Calculated properties

* wurtzite cadmium selenide, neutral vacant Se site (Va_Se), Cd-rich environment, 36 atoms per supercell: SevenNet-0+D3(BJ) (machine-learned potential) energy of formation 1.50 eV
* SnPtSe4 (space group P-3m1), neutral Se vacancy (next to 3 Sn), 24-atom cell, from the pure elements: r2SCAN+D3(BJ) energy of formation 1.66 eV
* BC2N (space group P2221), neutral C vacancy (next to 2 C and 2 N), under -0.8% of biaxial strain in the (010) plane, 64-atom cell, from the pure elements: PBE (remark: doubtful: it includes the strain energy of another functional's geometry) energy of formation 4.61 eV
* In4 P3 Sb1 (space group P-43m), neutral P-on-Sb antisite (P_Sb), 32 atoms per supercell, pure elements as reference: SevenNet-0 (machine-learned potential) energy of formation -0.44 eV
* Cl1 La1 Te1 (space group Pnma), neutral vacant Te site (Va_Te), 24 atoms per supercell, pure elements as reference: PBEsol energy of formation 3.34 eV
* Sb4 Se1 Te5, neutral Se-on-Te antisite (Se_Te) (site 2 of 3) in a sheet, 20 atoms per supercell, pure elements as reference: MACE-MPA-0+D3(BJ) (machine-learned potential) energy of formation -0.26 eV
* HfSSe (space group P3m1), neutral Se vacancy, 27-atom cell, from the pure elements: optB88-vdW (remark: doubtful: it includes the strain energy of another functional's geometry) energy of formation 3.72 eV
* In4TeSe2S (space group P3m1), neutral Se-on-S antisite (site 1 of 2), 48-atom cell, from the pure elements: PBE (remark: doubtful: it includes the strain energy of another functional's geometry) energy of formation -0.01 eV
* MgZnF4 (space group Cmmm), neutral F vacancy (next to 2 Mg and 1 Zn), under -2% of biaxial strain in the (001) plane ({001} on the underlying tetragonal axes), 24-atom cell, from the pure elements: PBE+D3 (remark: doubtful: a missing or small moment may come from starting with too little spin, or none) energy of formation 6.43 eV
* Al3 Ga1 N4 (space group Cm), neutral vacant Ga site (Va_Ga), biaxial strain: -2.25%, strain plane: (001) ({10-11} in the hexagonal basis), cell size: 32 atoms, reference: pure elements: PBEsol energy of formation 7.59 eV
* S3 Se1 Sn1 Ti1 (space group Ima2), neutral vacant Sn site (Va_Sn), 24 atoms per supercell, pure elements as reference: PBE energy of formation 2.34 eV
* As1 Ga4 Sb3 (space group P3m1), neutral As-on-Ga antisite (As_Ga) (site 4 of 4), 32 atoms per supercell, pure elements as reference: PBE energy of formation 1.31 eV
* Mo1 Se2 Te2 W1 (space group P3m1), neutral Te-on-W antisite (Te_W), 24 atoms per supercell, pure elements as reference: LDA (remark: doubtful: it includes the strain energy of another functional's geometry) energy of formation 3.29 eV
* Al2 Ru1 (space group I4/mmm), neutral interstitial H atom (H_i), Al-rich environment, 27 atoms per supercell: PBE (remark: doubtful: it includes the strain energy of another functional's geometry) energy of formation 1.03 eV
* Ba2ZrSnO6 (space group P4/mmm), neutral O vacancy (next to 2 Sn), 30-atom cell, from the pure elements: SCAN (remark: doubtful: it includes the strain energy of another functional's geometry) energy of formation 5.07 eV
* Au3 Pt5 (space group I4/mmm), neutral Pt-on-Au antisite (Pt_Au) (next to 4 Au and 8 Pt), Au-rich environment, 32 atoms per supercell: r2SCAN energy of formation -0.10 eV